Calculated properties

4H-SiC, Sc_C center, 4H polytype, Sc on the hexagonal C site and relaxed off it, resembling an interstitial next to a vacancy, q = +3, 2 unpaired electrons, carrier scattering excluded, 1e20 defects/cm³, averaged over directions | PBEsol (partly with r²SCAN force constants) + T-matrix and Boltzmann transport (remark: the same calculation in r2SCAN missed its lab check on dopants that give free carriers; the defect's scattering is probably a little low; leaves out scattering by the defect's spin or reorientation; from a small supercell, whose images affect the defect strongly) | lattice thermal conductivity at 300 K with a boundary scattering length of 20 nm: 19.9 W/m·K | lattice thermal conductivity at 300 K with a boundary scattering length of 100 nm: 35.7 W/m·K | lattice thermal conductivity at 300 K with a boundary scattering length of 1000 nm: 57.1 W/m·K
β-Ga2O3, Ni_Ga center, octahedrally coordinated Ga site, q = +1, without phonon-carrier scattering, orientation-averaged | PBEsol (partly with r²SCAN force constants) + T-matrix and Boltzmann transport (remark: the same calculation in r2SCAN missed its lab check on dopants that give free carriers; the defect's scattering is probably a little low; the change in the bonds probably reaches beyond the atoms calculated) | 300 K lattice thermal conductivity at a defect density of 1E17 cm-3: 17.0 W/m·K | κ_L at 300 K with 1 × 10¹⁸ defects/cm³: 17.0 W/m·K | lattice thermal conductivity at 300 K for a defect concentration of 1 × 10¹⁹ cm⁻³: 16.8 W/m·K | phononic thermal conductivity at 300 K with 1 × 10²⁰ defects per cubic centimeter: 15.8 W/m·K | κ_L at 300 K with 1 × 10²¹ defects/cm³: 11.3 W/m·K